Simulation summary

1. Sc4IrPt2Zn (R-3m): EV93 near-Fermi-level density of states (DOS, window half-width ≈ 0.4 eV) 0.575 states/eV per atom
2. PtPd$_{6}$Cu (No. 123), $\mathrm{Zn_{Cu}}$, 1 in 4: r2SCAN+SOC near-Fermi-level density of states (DOS, window half-width ≈ 0.4 eV) 1.289 states/eV per atom
3. CaSb (10$\bar{1}$0) (No. 194), 12.3 Å film: LDA (remark: doubtful: the cells may differ in a second way, such as a distortion that only some of them made, so their differences needn't come from the stated change) surface formation energy 0.6 J/m2
4. Cd$_{3}$ZnS$_{4}$ (11$\bar{2}$0) (No. 160), 8.1 Å film: GGA-PBEsol surface formation energy 0.4 J/m2
5. Sc$_{3}$Mn$_{2}$PdGe$_{3}$ (No. 38), $\mathrm{Vac_{Sc}}$[0] (site 1 of 2), 36-atom cell: GGA-PBEsol (remark: not the ground state) mean radial displacement of the defect's first coordination shell (positive outward) -0.033 Å, largest displacement of a host atom 0.481 Å
6. TaNb$_{2}$WS$_{8}$ (No. 44): optPBE-vdW near-Fermi-level density of states (DOS, window half-width ≈ 0.4 eV) 0.565 states/eV per atom
7. RuOsTe$_{4}$ (No. 10): r2SCAN+SOC computed bandgap energy 0.6 eV
8. Pt8Al (I4/mmm): PET-OMat-S (machine-learned potential) G$_{VRH}$ 55.27 GPa, isotropic Young's modulus in the Voigt–Reuss–Hill (VRH) scheme 153.6 GPa, elastic stiffness c11 318.1 GPa, elastic stiffness c12 163.3 GPa, elastic stiffness c13 211.7 GPa, elastic stiffness c33 269.2 GPa